bulk AlN (P63mc) in which arsenic occupies 2.78% of the nitrogen positions (impurity density 1.3×10²¹ cm⁻³) (periodic dopants in charge state q = 0, undoped lattice parameters from r2SCAN, w/o SOC) was studied in DFT (r2SCAN) (remark: not checked against measurements), where its doping-induced conduction band edge shift (aligned at the host cores) equals -0.018 eV, its Bloch character retained by the conduction band edge equals 91 % and its projection of the CBM state onto As equals 0.7 %.

heavily manganese-doped SiGe (F-43m, 1.5×10²¹ dopant atoms/cm³ on 6.25% of the germanium sites) (ordered alloy, periodically repeated neutral dopants, lattice constants fixed at the undoped r2SCAN values, no SOC) was studied in DFT (r2SCAN) (remark: not checked against measurements; its carriers are neither clearly free nor bound), where its doping-induced conduction band edge shift (aligned at the host cores) equals 0.045 eV, its Bloch character retained by the conduction band edge equals 68 %, its projection of the CBM state onto Mn equals 23 % and its difference in conduction band edge energy between spin channels (minority minus majority) equals -0.366 eV.